First-principles data

1. the Σ75 (7-51)[11-2] symmetric tilt grain boundary in fcc Au: RPBE (remark: the same calculation in r2SCAN missed its lab check; a lower structure may exist; may depend on the cell's size; the boundary is a wide layer) grain boundary energy 0.296 J/m²
2. otherwise H-covered Si(001)-2×1 with rebonded SB steps, reaction SiH3CH3(g) → SiH2CH3* + H* (dissociative adsorption; SiH2CH3 goes to the Ge atom and H to the Si atom) at two neighbouring rebonded atoms at a step's foot (bare Si and bare Ge), 4.73 nm² cell: r²SCAN+rVV10 length of the new Si-Ge bond in the product 2.38 Å, length of the new H-Si bond in the product 1.49 Å
3. non-crystalline InGaZnO₄ formed by cooling at 270 kelvin per picosecond, In atom (bonded to 4 O and 1 H; to 5 O without the defect; 2.32 Å from the defect) at an O vacancy holding one H (charge +1; as H on metal; the missing O was bonded to 2 In and 1 Ga; nearest metals Ga at 1.9 Å, In at 2.3 Å, In at 2.6 Å, Zn at 2.8 Å and In at 3.1 Å): HSE06 on r²SCAN geometries (remark: such values missed their lab check, which had only other elements; a learned potential made the glass) quadrupole coupling C_Q of ¹¹⁵In 447 MHz
4. fluorine-modified In₂O₃(111) (bixbyite, bare starting surface, 0.6 substitutions/nm², each replacing one O with 2 F), reaction O(surface) + F2(g) → 2 F(surface) + 1/2 O2(g), simulation cell with a 1.78 nm² cross-section parallel to the surface: rev-vdW-DF2//r²SCAN+rVV10 (remark: not checked against measurements) mean reaction energy (from zero up to this coverage) -4.99 eV
5. Th segregant at the Ti-terminated Ir(111)/TiN(111) coincidence interface, area per solute 1.02 nm², supercell with 16:13 surface cells, rotation angle 13.9°, in-plane strains in TiN of 0.8% and 0.8%: r²SCAN (remark: not checked against measurements; an idealized interface, with no sites tried inside the TiN; the conductor would break within itself first) free-surface segregation energy from a substitutional site in bulk Ir (negative if bound) (solute on the TiN fracture surface) -0.58 eV
6. gaseous SiH3⁻, singlet, anion of: silyl radical: ωB97X-D3(BJ) Si-H distance (center to ligand) 1.540 Å, H-Si-H angle 95 degrees
7. GaN(0001), with OH on three in four of the top Ga atoms and H2O on the rest, reaction SiMe3(NMe2) → SiC5H15N(H)* (in which the surface's O-H bond parts, with what it took from the surface in brackets; SiMe3(NMe2) = (dimethylamino)trimethylsilane), 1.05 nm² cell: rev-vdW-DF2//r²SCAN+rVV10 (remark: not checked against measurements; the polar slab has an unscreened field; the slab has a lower form) reaction energy (from the separated reactants to the adsorbed products) -0.78 eV
8. OH-terminated a-MoO₃ (4.1 OH/nm²) as a model for molybdenum native oxide, reaction O-[C3H9Si]* + Hf(NMe2)4 → O-Hf(NMe2)3* + [C3H9Si]NMe2 (Hf(NMe2)4 = tetrakis(dimethylamido)hafnium) at a full inhibitor layer of (dimethylamino)trimethylsilane (bound by SiMe3(NMe2) + H* → SiC3H9* + C2H7N; 2.7 per nm²), A = 1.46 nm², P = 10 Pa: transition-state theory on rev-vdW-DF2//r²SCAN+rVV10 (remark: not checked against measurements; a structure isn't fully relaxed; from a constrained structure, not a true saddle; one patch of a glass that a learned potential made; with estimated vibrations) log10 of the rate constant of the reaction from the adsorbed state in s⁻¹ (250 °C) -10.5